BeCdSSe (Pmm2); WC (remark: doubtful: it includes the strain energy of another functional's geometry); formation enthalpy -0.70 eV atom⁻¹
Sn6S2Se3Te (C2/m); PET-OMat-S (machine-learned potential); formation enthalpy -0.40 eV atom⁻¹
Cd2Hg2SSeTe2 (Amm2); LDA; formation enthalpy -0.30 eV atom⁻¹
PdNiSi2 (Pmc2_1); PBEsol; formation enthalpy -0.60 eV atom⁻¹
LiTiPtIn (F-43m); PET-OMat-S (machine-learned potential); formation enthalpy -0.66 eV atom⁻¹
GeSi3C3Sn (Amm2); vdW-DF-cx (remark: doubtful: it includes the strain energy of another functional's geometry); formation enthalpy 0.27 eV atom⁻¹
AgZn2AlS2O2 (Fmm2); LDA; formation enthalpy -1.32 eV atom⁻¹
Ga5P2AsSb2 (R3m); vdW-DF3-opt2 (remark: doubtful: it includes the strain energy of another functional's geometry); formation enthalpy -0.21 eV atom⁻¹
Mg3BN3 (P4/mmm); LDA; formation enthalpy -1.08 eV atom⁻¹
Cd4SnS5 (Imm2); LDA (remark: doubtful: it includes the strain energy of another functional's geometry); formation enthalpy -0.54 eV atom⁻¹
In2GeS (I-42d); PET-OMAD-S+D3(BJ) (machine-learned potential); formation enthalpy -0.21 eV atom⁻¹
TaWMo2C4 (Pmm2); r2SCAN-L; formation enthalpy -0.23 eV atom⁻¹